## ordered Ta2Se0.5S0.5, phosphorus substituting for sulfur (P_S) in a sheet, 1 out of 4
GGA-PBE results
lattice constant a: 3.361 Å
vertical distance between the top and bottom atoms: 7.135 Å
mean dopant-site bond length (CN = 5): 2.594 Å
relative change in area per atom: -0.028 %

## 3R-MoS2, atomically thin sheet, 2L
LAK results
conduction-band effective mass: 0.45 m_e

## LiScTe4 (P21/c), Bi substituting for Te (next to 1 Li, 2 Sc and 1 Te), 1 in 16
GGA-PBE results
remark: doubtful: the moment doesn't fit the electron count, so bands are partly filled on this k-mesh
cell spin magnetic moment: 0.587 μ_B
largest atomic spin magnetic moment: 0.342 μ_B

## CdPb (R-3m), (11-20) surface, 11.8 Å film
LDA results
mean density of states in a window of roughly ±0.2 eV centred on EF: 0.492 states/eV per atom

## (0001) Au2InGa2 surface (P63/mmc, #194), 6.4 Å slab
GGA-PBEsol results
E_surf: 0.76 J/m2

## (111) Nb surface (Im-3m, #229), 12.3 Å slab
ADP (force field) results
E_surf: 2.07 J/m2
measured: Nb (Im-3m): mean surface energy 2.1 J/m² (high temperature, near melting point)

## NbMoS3Se (Cm, #8), atomically thin sheet, 1-layer-thick film
PBE+D3(BJ) results
remark: doubtful
work function Φ: 5.92 eV

## Ga4Al2PN5 (C2, #5)
PET-OMAD-S+D3(BJ) (machine-learned potential) results
volume per atom: 12.2 Å³ per atom

## Hf3CN2 (I4/mmm), neutral N-on-C antisite, 30-atom cell
PW91 results
mean density of states in a window of roughly ±0.4 eV centred on EF: 0.239 states/eV per atom

## SnHfTi2O8 (P3m1, #156)
MACE-MPA-0+D3(BJ) (machine-learned potential) results
highest Γ-point phonon frequency of the simulation cell: 946.1 cm^-1

## ZrO2 (Pca21), (100) surface, 5.3 Å film
GGA-PBE results
IP: 7.27 eV

## (110) NbAs surface (I41md, #109), 7.3 Å slab
GGA-PBEsol results
work function Φ: 4.11 eV